{"formula": "TiTaO₄", "sg": "I4̄m2", "case": "biaxial ε∥ = -0.8%, (001) plane", "xc": "DFT (r2SCAN)", "total magnetic moment per atom [μ_B/atom]": 0.1}
{"formula": "FeCd₂Al₃Ga₃", "sg": "P6̄2m", "xc": "PBEsol+SOC", "total magnetic moment per atom [μ_B/atom]": 0.0}
{"formula": "OsReO₆", "case": "two-dimensional crystal, ε_biax = +3.2% in plane", "xc": "DFT (r2SCAN)", "total magnetic moment per atom [μ_B/atom]": 0.2}
{"formula": "Ca2IrGaO6", "sg": "C2/m", "xc": "DFT (LDA)", "total magnetic moment per atom [μ_B/atom]": 0.0}
{"formula": "BaMnP", "sg": "P4/nmm", "xc": "DFT (LDA)", "total magnetic moment per atom [μ_B/atom]": 0.4}
{"formula": "Co5Ga", "sg": "Cmmm", "case": "spins ferromagnetic", "xc": "DFT-PBEsol", "total magnetic moment per atom [μ_B/atom]": 1.1}
{"formula": "Ni₃In", "sg": "Pm3̄m", "case": "[001]–[110] shear strain: +3%", "xc": "optB86b-vdW", "total magnetic moment per atom [μ_B/atom]": 0.2}
{"formula": "FeCo9Pt2", "sg": "P3m1", "case": "+2% biaxial strain in the (11-20) plane", "xc": "DFT (r2SCAN)", "total magnetic moment per atom [μ_B/atom]": 1.7}
{"formula": "CoNi3Cu4", "sg": "I4/mmm", "case": "at 15 GPa", "xc": "DFT (r2SCAN)", "total magnetic moment per atom [μ_B/atom]": 0.3}
{"formula": "PrSeCl", "sg": "P4/nmm", "xc": "PBEsol+D3(BJ)", "total magnetic moment per atom [μ_B/atom]": 0.7}
{"formula": "Cr2P2O7", "sg": "C2/m", "xc": "DFT (LDA)", "total magnetic moment per atom [μ_B/atom]": 0.7}
{"formula": "Mn₁₂Si₅", "sg": "R32", "xc": "DFT (r2SCAN)", "total magnetic moment per atom [μ_B/atom]": 2.2}
{"formula": "Co2IrPd", "sg": "P21/m", "xc": "DFT-PBEsol", "total magnetic moment per atom [μ_B/atom]": 1.0}
{"formula": "HfMnAu₆", "sg": "C2/m", "xc": "DFT (r2SCAN)", "total magnetic moment per atom [μ_B/atom]": 0.6}
{"formula": "PbCrF₄", "sg": "C2/m", "xc": "LAK", "total magnetic moment per atom [μ_B/atom]": 0.7}
{"formula": "CrCu₃", "sg": "I4/mmm", "xc": "r2SCAN+rVV10", "total magnetic moment per atom [μ_B/atom]": 0.0}
{"formula": "Mn6CN2", "sg": "P-31m", "xc": "DFT (LDA)", "remark": "doubtful: it relaxed to a cell whose proportions differ from the given one's by over 8%", "total magnetic moment per atom [μ_B/atom]": 0.0}
{"formula": "FeNiMn₂O₆", "sg": "R3", "case": "at the lattice parameters of FeNiTi₂O₆", "xc": "vdW-DF-C09", "total magnetic moment per atom [μ_B/atom]": 1.2}
{"formula": "Ba₄TiRu₃O₁₂", "sg": "R3̄m", "case": "2.5 GPa", "xc": "AM05", "total magnetic moment per atom [μ_B/atom]": 0.1}
{"formula": "U₃RuRh₂Sn₃", "sg": "P6̄", "case": "biaxial ε∥ = +1.5%, (0001) plane", "xc": "PBEsol+SOC", "total magnetic moment per atom [μ_B/atom]": 0.5}
{"formula": "CaFe₂Si₂", "sg": "I4/mmm", "case": "-3% axial strain along [001] at fixed cross-section", "xc": "DFT (LDA)", "total magnetic moment per atom [μ_B/atom]": 0.0}
{"formula": "NiCo₂Al₃", "sg": "I4/mmm", "xc": "DFT (r2SCAN)", "total magnetic moment per atom [μ_B/atom]": 0.2}
{"formula": "RbNa₂MnO₄", "sg": "I4̄", "xc": "DFT (r2SCAN)", "total magnetic moment per atom [μ_B/atom]": 0.2}
{"formula": "FeCu₇", "sg": "Fm3̄m", "xc": "DFT (r2SCAN)", "remark": "not the ground state", "total magnetic moment per atom [μ_B/atom]": 0.4}
{"formula": "K₃MoO₄", "sg": "I4̄3m", "xc": "DFT-PBEsol", "total magnetic moment per atom [μ_B/atom]": 0.1}
{"formula": "DyLi₂Pb", "sg": "Fm3̄m", "case": "at the lattice parameters of DyPd₂Pb", "xc": "DFT-PBEsol", "total magnetic moment per atom [μ_B/atom]": 1.1}
{"formula": "alpha-O", "case": "+1% axial strain in the [010] direction", "xc": "HISS", "remark": "doubtful: a reported test of magnetic order or of stability may not show what is said of it", "total magnetic moment per atom [μ_B/atom]": 1.0}
{"formula": "Ca₅Mn₅O₁₃", "sg": "P4/m", "xc": "DFT-PBEsol", "remark": "not the ground state", "total magnetic moment per atom [μ_B/atom]": 0.8}
{"formula": "paramontroseite VO₂", "case": "-2% axial strain in the [001] direction", "xc": "DFT-PBEsol", "total magnetic moment per atom [μ_B/atom]": 0.3}
{"formula": "Gd₂Ni₈PbGe", "sg": "Immm", "xc": "DFT-PBEsol", "total magnetic moment per atom [μ_B/atom]": 1.2}
{"formula": "Mn₃CuAl₄", "sg": "Pmmm", "xc": "DFT (r2SCAN)", "total magnetic moment per atom [μ_B/atom]": 1.0}
{"formula": "TiMnCoGa", "sg": "F4̄3m", "case": "-2.4% (001) biaxial strain, out-of-plane dimension fixed", "xc": "PBEsol+SOC", "total magnetic moment per atom [μ_B/atom]": 0.2}